At the r²SCAN level, the (100) surface plane of Si4CGe3 in I-42m, #121 (10.5 Å slab) shows an electron affinity (EA) of 4.7 eV. At the r²SCAN level, A15 BiNb3 shows an a of 5.351 Å. Experimentally, it has a = 5.32 Å (A15). At the HSE06 level, the (100) surface of K2PtH4 in P42/mnm (13.9 Å film) shows a film thickness measured between the outermost atomic centers of 13.29 Å and a shortest nearest-neighbor distance of 1.640 Å. According to GFN1-xTB (tight binding), TiN has a modulus of rigidity (Hill average) of 101.3 GPa, a Young's modulus (Voigt–Reuss–Hill average) of 265.7 GPa, a stiffness matrix element C11 of 369.2 GPa, a stiffness matrix element C12 of 167.2 GPa, a stiffness matrix element C44 of 101.5 GPa and a Poisson's ratio (Voigt–Reuss–Hill average) of 0.311. As measured, it has a shear modulus of 192 GPa (cubic), a Young's modulus of 343 GPa, a C11 of 631 GPa (cubic), a C12 of 165 GPa (cubic), a C44 of 163 GPa (cubic) and a Poisson's ratio of 0.25. At the HSE06 level, the (100) surface of TaRh in Pmma (20.4 Å film) shows a workfunction of 4.5 eV. At the PBEsol level, N substituting for C (next to 5 Nb and 1 Ti) in TiNb2WC2 in Pm (1 in 8) shows an energy of substitution of -1.8 eV. At the HSE06 level, CdZnMg4O6 in Pm, #6 shows a cell volume per atom of 10 Å^3/atom. At the PET-OMAD-S (machine-learned potential) level, the (001) surface plane of Ga2Sr5 in C2/c, #15 (4.0 Å slab) shows a surface energy of 0.4 J/m². According to r²SCAN, the (11-20) surface plane of Cd4NaAs3 in R-3m, #166 (11.1 Å slab) has a valence band maximum below the vacuum level of 4.6 eV. According to HSE06+D3, a two-dimensional structure of SnCu2Cl6 in R3, #146 (number of layers: 1) has a valence band maximum below the vacuum level of 7.0 eV. At the HSE06 level, Sn substituting for Ge in Hf3Ta2Ge3 in P63/mcm (1 in 12) (remark: doubtful: it includes the strain energy of another functional's geometry) shows an energy of substitution of 1.2 eV. According to LDA, the (100) surface plane of Pt2HfMgSr in I-4m2, #119 (6.5 Å slab) has a DOS near EF (about ±0.2 eV) of 0.493 states/eV per atom. At the r²SCAN level, Ga10Sc8CaBa in I4/mmm, #139 shows a ρ of 5.004 g/cc, a mean distance to the closest neighbouring atom of 2.919 Å, an a of 4.888 Å, a c-axis length of 34.29 Å, a Ca–neighbour distance averaged over the 14 closest atoms of 3.406 Å and a Ba–neighbour distance averaged over the 14 closest atoms of 3.427 Å. At the PBEsol level, a neutral In monovacancy (site 2 of 3) in BiIn7Au4 in P-43m, #215 (24 atoms per supercell, pure elements as reference) shows a formation energy E_f of 1.1 eV. At the HSE06 level, Lu on the Y site in In3NiRh2Y3 in P31m, #157 (1-in-9 replacement) shows a DOS near EF (about ±0.4 eV) of 0.505 states/eV per atom. According to r²SCAN, Sn13Co2 in P-1, #2 has an a of 6.858 Å, a unit cell dimension b of 6.915 Å and a c-axis length of 8.815 Å. At the r²SCAN level, Hg2Mg2SeTe3 in Pm, #6 shows a ρ of 5.760 g/cc, a mean distance to the closest neighbouring atom of 2.720 Å, an a of 7.420 Å, a unit cell dimension b of 4.538 Å, a c-axis length of 7.805 Å and an angle β between the conventional lattice vectors a and c of 90.14 degrees. At the OFR2 level, La3O8 in P-31m, #162 (remark: doubtful: it includes the strain energy of another functional's geometry) shows an E_f of -1.5 eV/atom. According to LDA, Cu3SbTeS3 in Cm, #8 has a DOS near EF (about ±0.4 eV) of 0.408 states/eV per atom. According to PBEsol, Si substituting for Sb in A15 V3Sb in Pm-3n (1 in 8) has a DOS near EF (about ±0.4 eV) of 0.937 states/eV per atom. At the PBEsol level, the (110) surface plane of CsCl-type RuTi (6.5 Å slab) shows a workfunction of 4.7 eV. According to r²SCAN, a neutral Fe monovacancy (next to 4 B, 10 Fe and 1 Mn) in CoFe6MnB4 in Cmm2, #35 (36-atom supercell) has a DOS near EF (about ±0.4 eV) of 0.458 states/eV per atom, a spin polarization ratio near the Fermi energy of -31.12 %, a net spin magnetic moment per cell of 51.96 μ_B and a largest local magnetic moment (spin contribution) of 3.102 μ_B. According to optB88-vdW, Pt substituting for Ag (site 1 of 2) in AuAg2Sn in I-4m2 (1 in 16) (remark: doubtful: it includes the strain energy of another functional's geometry) has an energy of substitution of -0.4 eV. At the PBEsol level, Ni on the Si site in BaSi2 in P6/mmm, #191 (1-in-24 replacement) shows a DOS near EF (about ±0.4 eV) of 0.492 states/eV per atom. According to MS-PBEl, neutral antisite Y on the Fe sublattice in Fe4Y3Si4 in I-43m, #217 (33-atom supercell) has a DOS near EF (about ±0.4 eV) of 0.602 states/eV per atom. At the PBEsol level, a neutral vanadium monovacancy (site 1 of 4) in V8Ta3Ti in P3m1, #156 (36 atoms per supercell, pure elements as reference) shows a formation energy E_f of 2.6 eV. According to HSE06, Ni7Co2Fe3 in C2, #5 has a net spin moment of 1.5 μB per atom. At the vdW-DF2 level, Sc substituting for Ca in CaLaCuSSe2 in Cmcm (1 in 6) (remark: doubtful: it includes the strain energy of another functional's geometry) shows an energy of substitution of 2.1 eV. According to PBEsol, MoIr8 in I4/mmm has a cell volume per atom of 14 Å^3/atom. At the PBEsol level, a neutral interstitial H atom in GaMoO4 in I4_1md, #109 (36-atom supercell) (remark: doubtful: the moment doesn't fit the electron count, so bands are partly filled on this k-mesh) shows a DOS near EF (about ±0.4 eV) of 0.372 states/eV per atom, a spin polarization ratio near the Fermi energy of 42.62 %, a net spin magnetic moment per cell of 6.427 μ_B and a largest local magnetic moment (spin contribution) of 0.828 μ_B. According to PET-OMAD-S (machine-learned potential), Be on the Sn site in 4H-SnS2 (1-in-8 replacement) (remark: doubtful: it includes the strain energy of another functional's geometry) has an energy of substitution of 0.3 eV. At the r²SCAN level, the (010) surface of MgPb3S3Se in Cm (10.2 Å film) shows a surface energy of 0.4 J/m².